Relaxed structures from a DFT study of As on Si's site at the Si core of the basal 90° Shockley partial in SiC (P63mc)

They can include metastable forms and reference structures, such as a clean host or a free molecule. Learned potentials proposed many of the starting structures, and made any amorphous part.

The defect in the dipole's cell (AsC448Si447, charge +1), relaxed in r2SCAN:
896
Lattice="19.5304 -20.1947 -1.4829 17.7455 20.1947 1.5496 0 0 12.3107" pbc="T T T"
C 7.012 -2.978 -0.084
Si 5.335 -2.25 -0.104
C 19.102 -17.97 -0.037
Si 20.901 -17.345 -0.037
C 20.983 -15.452 -0.012
C 15.688 -15.425 -0.016
Si 17.462 -14.802 -0.01
Si 22.776 -14.827 -0.005
C 17.499 -12.909 0.012
C 22.815 -12.922 0.022
Si 15.737 -12.277 0.014
Si 21.041 -12.287 0.02
Si 26.388 -12.314 0.045
C 10.429 -10.416 0.024
C 15.736 -10.397 0.033
C 21.052 -10.392 0.04
Si 13.965 -9.779 0.033
Si 19.273 -9.761 0.041
Si 24.619 -9.748 0.049
C 8.649 -7.951 0.005
Si 10.424 -7.355 0.038
C 31.811 -5.316 0.027
Si 6.937 -4.849 -0.033
Si 28.177 -4.575 0.036
C 33.735 -2.811 -0.009
C 28.168 -2.601 0.001
Si 31.965 -2.149 -0.024
C 26.399 -10.397 0.052
C 13.942 -7.901 0.052
C 19.251 -7.865 0.061
C 24.615 -7.831 0.065
C 29.972 -7.824 0.052
Si 15.698 -7.259 0.061
Si 21.023 -7.232 0.067
Si 26.398 -7.178 0.066
C 10.413 -5.507 0.062
C 15.645 -5.376 0.086
C 20.968 -5.34 0.088
C 26.383 -5.256 0.081
Si 12.142 -4.818 0.085
Si 17.393 -4.729 0.092
Si 22.737 -4.694 0.096
C 12.085 -2.934 0.133
C 17.278 -2.836 0.116
C 22.62 -2.8 0.126
Si 15.483 -2.22 0.126
Si 20.793 -2.189 0.12
Si 26.224 -2.076 0.132
C 20.575 -0.304 0.14
Si 18.769 0.32 0.13
Si 10.323 -2.406 0.157
C 15.256 -0.334 0.153
Si 13.429 0.278 0.199
Si 24.046 0.367 0.196
C 25.84 -0.22 0.301
C 9.899 -0.573 0.453
C 8.311 -0.558 1.1
C 29.619 -0.195 1.303
C 4.437 -2.874 1.447
Si 7.892 -2.389 1.441
Si 2.713 -2.21 1.449
C 2.931 -0.318 1.409
Si 4.76 0.295 1.363
Si 31.41 0.386 1.424
C 4.939 2.184 1.428
Si 6.779 2.769 1.437
Si 18.244 -17.333 1.505
C 23.657 -15.472 1.53
C 18.328 -15.442 1.526
Si 14.833 -14.777 1.527
Si 20.11 -14.813 1.53
C 14.856 -12.895 1.549
Si 7.771 -7.347 1.537
C 7.78 -5.494 1.521
C 30.997 -2.758 1.529
Si 34.667 -2.183 1.523
Si 29.206 -2.051 1.5
C 34.879 -0.291 1.487
Si 36.682 0.335 1.498
C 31.585 2.275 1.497
Si 33.359 2.882 1.51
Si 28.165 3.02 1.525
C 6.821 4.676 1.493
C 28.178 4.869 1.54
Si 29.949 5.45 1.538
Si 10.427 10.439 1.544
C 15.799 12.311 1.53
C 21.1 12.284 1.534
Si 17.579 12.936 1.527
Si 22.873 12.892 1.535
Si 12.239 12.976 1.528
C 17.643 14.826 1.505
C 22.909 14.765 1.511
Si 14.096 15.487 1.502
Si 19.432 15.457 1.5
C 19.554 17.35 1.468
Si 17.809 17.998 1.468
C 20.151 -12.914 1.554
C 25.488 -12.946 1.577
Si 13.093 -12.272 1.55
Si 18.383 -12.284 1.555
Si 23.712 -12.296 1.567
C 13.088 -10.406 1.568
C 18.389 -10.395 1.575
C 23.725 -10.39 1.583
Si 11.316 -9.806 1.565
Si 16.614 -9.766 1.576
Si 21.942 -9.756 1.583
Si 27.29 -9.747 1.594
C 11.303 -7.945 1.577
C 16.589 -7.876 1.597
C 21.928 -7.852 1.602
C 27.295 -7.819 1.601
Si 13.057 -7.297 1.593
Si 18.353 -7.244 1.603
Si 23.706 -7.211 1.607
Si 29.077 -7.17 1.589
C 13.02 -5.424 1.62
C 18.295 -5.356 1.626
C 23.665 -5.311 1.628
C 29.091 -5.235 1.577
Si 9.545 -4.915 1.602
Si 14.754 -4.753 1.63
Si 20.054 -4.715 1.632
Si 30.921 -4.659 1.563
Si 25.444 -4.646 1.631
C 10.512 2.085 1.649
C 21.249 2.229 1.647
C 26.429 2.39 1.638
Si 12.305 2.769 1.648
Si 17.701 2.835 1.641
Si 22.987 2.874 1.646
C 12.238 4.673 1.604
C 17.615 4.726 1.612
C 22.921 4.761 1.611
Si 8.627 5.288 1.561
Si 14.02 5.331 1.604
Si 19.378 5.362 1.608
Si 24.664 5.429 1.596
C 8.637 7.22 1.555
C 13.992 7.24 1.579
C 19.338 7.258 1.583
C 24.643 7.302 1.577
C 29.954 7.32 1.558
Si 12.202 7.865 1.57
Si 17.556 7.879 1.579
Si 22.871 7.893 1.579
Si 28.182 7.921 1.562
C 12.206 9.779 1.55
C 17.549 9.772 1.557
C 22.856 9.767 1.563
Si 15.772 10.409 1.551
Si 21.091 10.399 1.556
Si 26.402 10.381 1.566
C 9.559 -3.086 1.667
C 14.653 -2.86 1.662
C 19.934 -2.822 1.656
C 25.35 -2.746 1.668
Si 12.87 -2.26 1.682
Si 18.126 -2.203 1.656
Si 23.486 -2.159 1.669
C 17.92 -0.317 1.671
C 23.217 -0.279 1.721
Si 16.107 0.307 1.683
Si 21.418 0.336 1.682
C 15.939 2.202 1.651
C 12.579 -0.377 1.765
Si 10.707 0.186 1.892
Si 26.621 0.543 1.882
Si 7.494 0.209 2.747
Si 28.831 0.548 2.807
C 5.621 -0.359 2.874
C 19.103 -17.97 3.041
Si 20.901 -17.345 3.041
Si 6.938 -4.848 3.044
C 7.012 -2.978 2.993
Si 5.335 -2.25 2.972
C 32.236 -0.263 2.976
Si 2.072 0.323 2.957
Si 34.034 0.35 3.02
C 7.686 2.105 2.967
C 2.241 2.213 2.98
C 34.204 2.239 3.047
C 29.007 2.394 3.042
Si 4.056 2.827 2.975
Si 30.766 2.943 3.044
Si 5.93 5.333 3.034
C 14.974 14.842 3.044
C 20.289 14.809 3.044
Si 22.071 15.427 3.039
Si 16.775 15.469 3.039
C 16.894 17.364 3.013
C 20.983 -15.452 3.066
C 15.688 -15.425 3.062
Si 17.462 -14.802 3.068
Si 22.776 -14.827 3.073
C 17.499 -12.909 3.09
C 22.815 -12.922 3.1
Si 15.737 -12.277 3.091
Si 21.041 -12.287 3.098
Si 26.388 -12.314 3.123
C 10.43 -10.416 3.101
C 15.736 -10.397 3.111
C 21.052 -10.392 3.118
C 26.399 -10.397 3.129
Si 13.965 -9.779 3.111
Si 19.273 -9.761 3.118
Si 24.619 -9.748 3.127
C 8.649 -7.951 3.083
C 13.942 -7.901 3.129
C 19.251 -7.865 3.139
C 24.615 -7.831 3.143
C 29.972 -7.824 3.129
Si 10.425 -7.355 3.115
Si 15.698 -7.259 3.138
Si 21.023 -7.232 3.144
Si 26.398 -7.178 3.144
C 10.413 -5.507 3.14
C 31.811 -5.316 3.104
Si 28.177 -4.575 3.114
C 33.734 -2.811 3.069
C 28.167 -2.601 3.079
Si 31.965 -2.149 3.054
Si 9.546 2.693 3.139
C 9.529 4.627 3.118
C 14.936 4.71 3.149
C 25.545 4.832 3.136
C 30.811 4.816 3.071
Si 11.32 5.297 3.133
Si 16.708 5.351 3.144
Si 22.031 5.378 3.145
Si 27.301 5.465 3.09
C 11.311 7.221 3.111
C 16.671 7.252 3.12
C 21.995 7.268 3.122
C 27.295 7.327 3.1
Si 9.53 7.866 3.095
Si 14.881 7.872 3.114
Si 20.22 7.879 3.115
Si 25.523 7.911 3.111
C 9.537 9.789 3.083
C 14.881 9.773 3.092
C 20.204 9.766 3.096
C 25.512 9.773 3.106
Si 13.101 10.418 3.086
Si 18.433 10.407 3.089
Si 23.744 10.388 3.094
C 13.126 12.33 3.069
C 18.457 12.301 3.069
C 23.74 12.26 3.079
Si 14.915 12.947 3.064
Si 20.23 12.925 3.063
C 15.645 -5.375 3.164
C 20.968 -5.34 3.166
C 26.383 -5.256 3.158
Si 12.142 -4.818 3.163
Si 17.393 -4.729 3.169
Si 22.737 -4.694 3.173
C 12.085 -2.934 3.211
C 17.278 -2.836 3.194
C 22.62 -2.8 3.203
Si 10.323 -2.406 3.234
Si 15.483 -2.22 3.203
Si 20.793 -2.189 3.198
Si 26.224 -2.076 3.21
C 15.256 -0.334 3.231
C 20.575 -0.304 3.217
Si 18.769 0.32 3.208
C 13.247 2.171 3.2
C 18.605 2.215 3.184
C 23.866 2.26 3.191
Si 15.02 2.817 3.184
Si 20.356 2.847 3.18
Si 25.569 2.969 3.175
C 20.276 4.738 3.151
Si 13.429 0.278 3.277
Si 24.046 0.367 3.273
C 25.84 -0.22 3.378
C 9.899 -0.573 3.53
C 8.311 -0.557 4.178
C 29.619 -0.195 4.38
Si 4.76 0.295 4.441
C 4.437 -2.874 4.524
Si 7.893 -2.388 4.518
Si 2.713 -2.209 4.527
C 2.931 -0.317 4.487
Si 31.41 0.386 4.501
C 4.939 2.184 4.506
Si 6.779 2.769 4.515
C 19.554 17.351 4.546
Si 17.809 17.999 4.546
C 18.006 19.892 4.519
Si 18.244 -17.333 4.582
C 23.657 -15.472 4.608
C 18.328 -15.442 4.603
Si 14.833 -14.777 4.604
Si 20.11 -14.813 4.608
C 14.856 -12.895 4.627
C 20.151 -12.914 4.632
Si 13.093 -12.272 4.628
Si 18.383 -12.284 4.633
Si 23.712 -12.296 4.644
C 13.088 -10.406 4.645
Si 11.317 -9.806 4.643
Si 7.776 -7.346 4.614
C 7.78 -5.493 4.598
Si 30.921 -4.659 4.64
C 30.997 -2.758 4.606
Si 34.667 -2.183 4.601
Si 29.206 -2.051 4.577
C 34.879 -0.291 4.564
Si 36.682 0.335 4.576
C 31.585 2.275 4.575
Si 33.359 2.882 4.588
Si 28.166 3.019 4.602
C 6.821 4.676 4.571
C 28.178 4.869 4.618
Si 8.627 5.288 4.638
Si 29.949 5.45 4.616
C 8.637 7.22 4.633
C 29.954 7.32 4.636
Si 12.202 7.865 4.647
Si 28.183 7.92 4.639
C 12.206 9.779 4.628
C 17.548 9.77 4.631
C 22.856 9.767 4.639
Si 10.427 10.439 4.621
Si 15.768 10.409 4.627
Si 21.099 10.405 4.605
Si 26.405 10.381 4.64
C 15.798 12.311 4.607
C 21.1 12.285 4.61
Si 17.577 12.937 4.6
Si 22.875 12.895 4.608
Si 12.239 12.976 4.606
C 17.643 14.826 4.582
C 22.909 14.766 4.588
Si 14.095 15.487 4.579
Si 19.431 15.459 4.574
C 25.488 -12.946 4.654
C 18.388 -10.395 4.653
C 23.725 -10.39 4.661
Si 16.614 -9.766 4.654
Si 21.942 -9.756 4.661
Si 27.29 -9.747 4.672
C 11.303 -7.945 4.654
C 16.589 -7.876 4.674
C 21.928 -7.852 4.68
C 27.295 -7.819 4.679
Si 13.057 -7.297 4.67
Si 18.353 -7.244 4.681
Si 23.706 -7.211 4.685
Si 29.077 -7.17 4.667
C 13.02 -5.424 4.698
C 18.295 -5.356 4.704
C 23.665 -5.311 4.706
C 29.091 -5.235 4.654
Si 9.546 -4.915 4.679
Si 14.754 -4.753 4.707
Si 20.054 -4.715 4.71
Si 25.444 -4.646 4.709
C 9.558 -3.086 4.745
C 14.653 -2.86 4.74
C 19.934 -2.822 4.734
C 25.35 -2.746 4.746
Si 18.126 -2.203 4.734
Si 23.486 -2.159 4.747
C 17.92 -0.317 4.748
C 10.512 2.085 4.726
C 15.939 2.202 4.728
C 21.249 2.229 4.724
C 26.429 2.39 4.716
Si 12.305 2.769 4.725
Si 17.7 2.834 4.718
Si 22.987 2.873 4.723
C 12.238 4.673 4.682
C 17.614 4.726 4.689
C 22.921 4.761 4.688
Si 14.02 5.331 4.681
Si 19.377 5.358 4.682
Si 24.665 5.428 4.673
C 13.992 7.24 4.656
C 19.337 7.257 4.657
C 24.643 7.301 4.655
Si 17.553 7.876 4.655
Si 22.872 7.89 4.653
Si 12.87 -2.26 4.76
C 12.579 -0.377 4.842
C 23.217 -0.279 4.799
Si 16.107 0.307 4.761
Si 21.418 0.336 4.76
Si 10.707 0.186 4.97
Si 26.622 0.543 4.96
Si 7.494 0.209 5.825
Si 28.831 0.548 5.884
C 5.621 -0.359 5.952
Si 2.072 0.323 6.035
C 7.686 2.106 6.045
C 19.102 -17.97 6.119
Si 20.901 -17.345 6.119
C 20.983 -15.452 6.143
C 15.688 -15.425 6.14
Si 17.462 -14.802 6.145
Si 6.941 -4.846 6.123
C 7.012 -2.977 6.071
C 33.735 -2.811 6.146
Si 5.335 -2.249 6.051
Si 31.965 -2.149 6.131
C 32.236 -0.263 6.054
Si 34.034 0.35 6.098
C 2.241 2.213 6.058
C 34.204 2.239 6.124
C 29.007 2.395 6.12
Si 4.056 2.827 6.053
Si 30.766 2.943 6.121
C 30.811 4.816 6.149
Si 5.93 5.333 6.111
C 20.187 9.752 6.143
C 13.126 12.33 6.147
C 18.456 12.301 6.147
Si 14.915 12.948 6.142
Si 20.22 12.937 6.123
C 14.975 14.842 6.122
C 20.289 14.812 6.122
Si 22.072 15.43 6.115
Si 16.774 15.47 6.116
C 16.894 17.364 6.091
Si 22.776 -14.827 6.15
C 17.499 -12.909 6.168
C 22.815 -12.922 6.177
Si 15.737 -12.277 6.169
Si 21.041 -12.287 6.175
Si 26.388 -12.314 6.201
C 10.43 -10.416 6.179
C 15.736 -10.397 6.188
C 21.052 -10.392 6.195
C 26.399 -10.397 6.207
Si 13.965 -9.779 6.188
Si 19.273 -9.761 6.196
Si 24.618 -9.748 6.205
C 8.649 -7.951 6.161
C 13.942 -7.901 6.207
C 19.25 -7.865 6.216
C 24.615 -7.831 6.22
C 29.972 -7.824 6.207
Si 10.425 -7.355 6.193
Si 15.698 -7.259 6.216
Si 21.023 -7.232 6.222
Si 26.398 -7.178 6.222
C 10.413 -5.507 6.217
C 15.645 -5.375 6.241
C 20.968 -5.34 6.244
C 26.383 -5.256 6.236
C 31.811 -5.316 6.182
Si 12.142 -4.818 6.241
Si 17.393 -4.729 6.247
Si 28.177 -4.575 6.191
C 28.168 -2.601 6.156
Si 9.546 2.693 6.217
C 9.529 4.627 6.196
C 14.936 4.71 6.227
C 20.275 4.738 6.228
C 25.545 4.832 6.213
Si 11.32 5.297 6.211
Si 16.708 5.351 6.222
Si 22.032 5.372 6.221
Si 27.302 5.464 6.168
C 11.311 7.221 6.188
C 16.671 7.253 6.198
C 21.996 7.267 6.198
C 27.295 7.326 6.177
Si 20.216 7.848 6.191
Si 9.53 7.866 6.172
Si 14.881 7.872 6.192
Si 25.525 7.909 6.187
C 9.537 9.789 6.161
C 14.881 9.773 6.17
C 25.515 9.772 6.184
Si 13.1 10.418 6.164
Si 18.407 10.412 6.164
Si 23.76 10.393 6.154
C 23.74 12.261 6.155
Si 22.737 -4.694 6.251
C 12.085 -2.934 6.289
C 17.278 -2.836 6.271
C 22.62 -2.8 6.281
Si 10.323 -2.406 6.312
Si 15.483 -2.22 6.281
Si 20.793 -2.189 6.276
Si 26.224 -2.076 6.287
C 15.256 -0.334 6.309
C 20.575 -0.304 6.295
Si 18.769 0.32 6.285
C 13.247 2.171 6.277
C 18.605 2.215 6.261
C 23.866 2.26 6.268
Si 15.02 2.817 6.262
Si 20.356 2.846 6.258
Si 25.57 2.968 6.252
Si 13.429 0.278 6.354
Si 24.046 0.367 6.351
C 25.84 -0.22 6.456
C 9.899 -0.573 6.608
C 8.311 -0.557 7.255
C 29.619 -0.195 7.458
Si 4.76 0.295 7.519
C 4.437 -2.874 7.602
Si 7.893 -2.388 7.597
Si 2.713 -2.209 7.605
C 2.931 -0.318 7.565
C 34.879 -0.291 7.642
Si 31.41 0.386 7.579
C 4.939 2.184 7.583
Si 6.779 2.769 7.593
C 6.821 4.676 7.649
C 19.554 17.351 7.623
Si 17.809 17.999 7.624
C 18.006 19.892 7.597
Si 18.244 -17.333 7.66
C 23.657 -15.472 7.685
C 18.327 -15.442 7.681
Si 14.833 -14.777 7.682
Si 20.11 -14.813 7.686
C 14.856 -12.895 7.704
C 20.151 -12.914 7.71
C 25.488 -12.946 7.732
Si 13.093 -12.272 7.706
Si 18.383 -12.284 7.71
Si 23.712 -12.296 7.722
C 13.088 -10.406 7.723
C 18.388 -10.395 7.73
C 23.725 -10.39 7.739
Si 11.317 -9.806 7.721
Si 16.614 -9.766 7.731
Si 21.942 -9.756 7.739
Si 27.29 -9.747 7.75
C 11.303 -7.945 7.732
Si 7.776 -7.346 7.695
Si 13.057 -7.297 7.748
Si 29.077 -7.17 7.745
C 7.78 -5.493 7.676
C 29.091 -5.235 7.732
Si 30.922 -4.659 7.718
C 30.997 -2.758 7.684
Si 34.667 -2.183 7.679
Si 29.206 -2.051 7.655
Si 36.682 0.335 7.654
C 31.585 2.275 7.652
Si 33.359 2.882 7.665
Si 28.166 3.019 7.68
C 28.178 4.869 7.696
Si 8.627 5.288 7.716
Si 29.949 5.45 7.693
C 8.637 7.22 7.71
C 13.992 7.24 7.734
C 19.338 7.257 7.739
C 24.647 7.301 7.733
C 29.954 7.32 7.714
Si 12.202 7.865 7.725
Si 17.552 7.876 7.734
Si 22.876 7.86 7.735
Si 28.183 7.92 7.718
C 12.206 9.779 7.706
C 17.549 9.772 7.713
C 22.894 9.751 7.718
Si 10.427 10.439 7.699
Si 15.766 10.41 7.706
As 21.088 10.396 7.712
Si 26.405 10.382 7.721
C 15.799 12.311 7.685
C 21.1 12.325 7.69
Si 17.577 12.94 7.682
Si 22.9 12.906 7.69
Si 12.239 12.976 7.683
C 17.643 14.827 7.66
C 22.909 14.769 7.666
Si 14.096 15.487 7.657
Si 19.43 15.459 7.655
C 16.589 -7.876 7.752
C 21.928 -7.852 7.758
C 27.295 -7.819 7.757
Si 18.353 -7.244 7.758
Si 23.706 -7.211 7.763
C 13.02 -5.424 7.775
C 18.295 -5.356 7.781
C 23.665 -5.311 7.783
Si 9.546 -4.915 7.758
Si 14.754 -4.753 7.785
Si 20.054 -4.715 7.787
Si 25.444 -4.646 7.786
C 9.559 -3.086 7.822
C 14.653 -2.86 7.818
C 19.934 -2.822 7.812
C 25.35 -2.746 7.824
Si 12.87 -2.26 7.838
Si 18.126 -2.203 7.812
Si 23.486 -2.159 7.824
C 17.92 -0.317 7.826
Si 16.107 0.307 7.838
Si 21.418 0.336 7.838
C 10.512 2.085 7.804
C 15.939 2.202 7.806
C 21.249 2.23 7.802
C 26.429 2.39 7.794
Si 12.305 2.769 7.803
Si 17.7 2.834 7.796
Si 22.987 2.872 7.801
C 12.238 4.673 7.76
C 17.614 4.726 7.767
C 22.921 4.762 7.766
Si 14.02 5.331 7.759
Si 19.377 5.355 7.763
Si 24.667 5.425 7.751
C 12.579 -0.377 7.92
C 23.217 -0.279 7.876
Si 10.707 0.186 8.047
Si 26.622 0.543 8.038
Si 7.494 0.209 8.902
C 5.621 -0.359 9.029
Si 28.831 0.547 8.962
C 7.012 -2.978 9.149
Si 5.335 -2.25 9.129
C 32.236 -0.263 9.132
Si 2.072 0.323 9.113
C 7.686 2.106 9.122
C 2.241 2.213 9.135
Si 4.056 2.827 9.13
C 19.102 -17.97 9.196
Si 20.901 -17.345 9.196
C 20.983 -15.452 9.221
C 15.688 -15.425 9.217
Si 17.462 -14.802 9.223
Si 22.776 -14.827 9.228
C 17.499 -12.909 9.245
Si 15.737 -12.277 9.247
C 8.649 -7.951 9.239
Si 6.938 -4.848 9.201
C 33.735 -2.811 9.224
C 28.168 -2.601 9.234
Si 31.965 -2.149 9.209
Si 34.034 0.35 9.176
C 34.204 2.239 9.202
C 29.007 2.394 9.197
Si 30.766 2.943 9.199
C 30.811 4.816 9.227
Si 5.93 5.333 9.189
Si 27.302 5.464 9.246
Si 9.53 7.866 9.25
C 9.537 9.789 9.238
C 14.881 9.773 9.249
Si 13.101 10.418 9.242
C 13.126 12.33 9.225
C 18.456 12.301 9.225
C 23.74 12.26 9.236
Si 14.915 12.948 9.221
Si 20.22 12.939 9.247
C 14.975 14.842 9.2
C 20.289 14.812 9.199
Si 22.072 15.43 9.199
Si 16.774 15.47 9.196
C 16.894 17.364 9.168
C 22.815 -12.922 9.255
Si 21.041 -12.287 9.253
Si 26.388 -12.314 9.279
C 10.43 -10.416 9.257
C 15.736 -10.397 9.266
C 21.052 -10.392 9.273
C 26.399 -10.397 9.285
Si 13.965 -9.779 9.266
Si 19.273 -9.761 9.274
Si 24.619 -9.748 9.282
C 13.942 -7.901 9.285
C 19.251 -7.865 9.294
C 24.615 -7.831 9.298
C 29.972 -7.824 9.285
Si 10.425 -7.355 9.271
Si 15.698 -7.259 9.294
Si 21.023 -7.232 9.3
Si 26.398 -7.178 9.299
C 10.413 -5.507 9.295
C 15.645 -5.375 9.319
C 20.968 -5.34 9.322
C 26.383 -5.256 9.314
C 31.811 -5.316 9.26
Si 12.142 -4.818 9.318
Si 17.393 -4.729 9.325
Si 22.737 -4.694 9.329
Si 28.177 -4.575 9.269
C 17.278 -2.836 9.349
C 18.605 2.215 9.339
C 23.866 2.26 9.346
Si 9.546 2.693 9.294
Si 15.02 2.817 9.34
Si 20.356 2.846 9.336
Si 25.57 2.968 9.331
C 9.529 4.627 9.274
C 14.936 4.71 9.304
C 20.275 4.738 9.307
C 25.545 4.832 9.292
Si 11.32 5.297 9.289
Si 16.708 5.351 9.301
Si 22.032 5.372 9.303
C 11.311 7.221 9.266
C 16.671 7.252 9.276
C 21.996 7.267 9.278
C 27.295 7.326 9.255
Si 20.216 7.849 9.28
Si 14.881 7.872 9.27
Si 25.525 7.909 9.271
C 20.187 9.753 9.288
C 25.515 9.772 9.261
Si 18.406 10.412 9.254
Si 23.759 10.393 9.276
C 12.085 -2.934 9.366
C 22.62 -2.8 9.359
Si 10.323 -2.406 9.39
Si 15.483 -2.22 9.359
Si 20.793 -2.189 9.353
Si 26.224 -2.076 9.365
C 15.256 -0.334 9.386
C 20.575 -0.304 9.373
Si 13.429 0.278 9.432
Si 18.769 0.32 9.363
Si 24.046 0.367 9.429
C 13.247 2.171 9.355
C 25.84 -0.22 9.534
C 9.899 -0.573 9.685
C 8.311 -0.558 10.333
C 29.619 -0.195 10.536
C 2.931 -0.318 10.642
Si 4.76 0.295 10.597
Si 18.244 -17.332 10.738
C 4.437 -2.874 10.68
Si 7.893 -2.389 10.675
Si 2.713 -2.21 10.683
Si 29.206 -2.051 10.733
C 34.879 -0.291 10.72
Si 36.682 0.335 10.731
Si 31.41 0.386 10.657
C 4.939 2.184 10.661
C 31.585 2.275 10.73
Si 6.779 2.769 10.67
Si 33.359 2.882 10.743
C 6.821 4.676 10.726
C 17.644 14.826 10.738
C 22.909 14.766 10.744
Si 14.096 15.487 10.735
Si 19.431 15.459 10.736
C 19.554 17.351 10.701
Si 17.809 17.999 10.701
C 18.006 19.892 10.674
C 23.657 -15.472 10.763
C 18.328 -15.442 10.759
Si 14.833 -14.777 10.76
Si 20.11 -14.813 10.764
C 14.856 -12.895 10.782
C 20.151 -12.914 10.787
C 25.488 -12.946 10.81
Si 13.093 -12.272 10.784
Si 18.383 -12.284 10.788
Si 23.712 -12.296 10.8
C 13.088 -10.406 10.801
C 18.388 -10.395 10.808
C 23.725 -10.39 10.817
Si 11.316 -9.806 10.799
Si 16.614 -9.766 10.809
Si 21.942 -9.756 10.816
Si 27.29 -9.747 10.827
C 11.303 -7.945 10.81
C 16.589 -7.876 10.83
C 21.928 -7.852 10.835
C 27.295 -7.819 10.834
Si 7.771 -7.347 10.772
Si 13.057 -7.297 10.826
Si 18.353 -7.244 10.836
Si 23.706 -7.211 10.84
Si 29.078 -7.17 10.823
C 7.78 -5.494 10.754
C 29.091 -5.235 10.81
Si 9.545 -4.915 10.835
Si 30.922 -4.659 10.796
C 30.997 -2.758 10.762
Si 34.667 -2.183 10.757
Si 28.165 3.019 10.758
C 12.238 4.673 10.837
C 17.614 4.726 10.845
C 22.921 4.761 10.844
C 28.178 4.869 10.774
Si 8.627 5.288 10.794
Si 14.02 5.331 10.837
Si 19.377 5.358 10.843
Si 24.665 5.428 10.83
Si 29.949 5.45 10.771
C 8.637 7.22 10.788
C 13.992 7.24 10.812
C 19.337 7.257 10.82
C 24.643 7.301 10.811
C 29.954 7.32 10.792
Si 12.202 7.865 10.803
Si 17.553 7.876 10.813
Si 22.872 7.89 10.817
Si 28.183 7.92 10.796
C 12.206 9.779 10.784
C 17.548 9.77 10.794
C 22.856 9.767 10.796
Si 10.427 10.439 10.777
Si 15.768 10.409 10.786
Si 21.098 10.405 10.818
Si 26.404 10.381 10.802
C 15.799 12.311 10.763
C 21.1 12.285 10.768
Si 17.577 12.937 10.765
Si 22.875 12.895 10.772
Si 12.239 12.976 10.761
C 13.02 -5.424 10.853
C 18.295 -5.356 10.859
C 23.665 -5.311 10.861
Si 14.754 -4.753 10.863
Si 20.054 -4.715 10.865
Si 25.444 -4.646 10.864
C 9.559 -3.086 10.9
C 14.653 -2.86 10.895
C 19.934 -2.822 10.889
C 25.35 -2.746 10.901
Si 12.87 -2.26 10.915
Si 18.126 -2.203 10.889
Si 23.486 -2.159 10.902
C 17.92 -0.317 10.904
Si 16.107 0.307 10.916
Si 21.418 0.336 10.916
C 10.512 2.085 10.881
C 15.939 2.202 10.884
C 21.248 2.229 10.88
C 26.429 2.39 10.872
Si 12.305 2.769 10.881
Si 17.7 2.834 10.874
Si 22.987 2.873 10.879
C 12.579 -0.377 10.998
C 23.217 -0.279 10.954
Si 10.707 0.186 11.125
Si 26.621 0.543 11.116
Si 7.494 0.209 11.98
Si 28.831 0.548 12.039
C 5.621 -0.359 12.107
C 32.236 -0.263 12.209
Si 2.072 0.323 12.19
C 7.686 2.106 12.2
C 2.241 2.213 12.213
Si 4.056 2.827 12.208
C 16.895 17.364 12.246
Si 34.034 0.35 12.254
C 34.204 2.239 12.28
C 29.007 2.394 12.275
Si 30.766 2.943 12.277
C 30.811 4.816 12.304
Si 5.93 5.333 12.267
Si 27.301 5.465 12.324
C 11.311 7.221 12.344
C 27.295 7.327 12.333
Si 9.53 7.866 12.328
Si 14.881 7.872 12.348
Si 25.523 7.911 12.347
C 9.537 9.789 12.316
C 14.881 9.773 12.327
C 20.204 9.766 12.334
C 25.512 9.773 12.339
Si 13.101 10.418 12.32
Si 18.433 10.407 12.329
Si 23.744 10.388 12.336
C 13.126 12.33 12.302
C 18.457 12.301 12.303
C 23.74 12.26 12.312
Si 14.915 12.947 12.299
Si 20.23 12.925 12.306
C 14.975 14.842 12.277
C 20.289 14.809 12.277
Si 22.071 15.427 12.275
Si 16.775 15.469 12.273
C 13.247 2.171 12.433
C 18.605 2.215 12.417
C 23.866 2.26 12.424
Si 9.546 2.693 12.372
Si 15.02 2.817 12.417
Si 20.356 2.847 12.414
Si 25.569 2.969 12.408
C 9.529 4.627 12.351
C 14.936 4.71 12.382
C 20.276 4.738 12.385
C 25.545 4.832 12.369
Si 11.32 5.297 12.366
Si 16.708 5.351 12.379
Si 22.031 5.378 12.379
C 16.671 7.252 12.354
C 21.995 7.268 12.355
Si 20.22 7.879 12.355
C 18.006 19.892 13.752
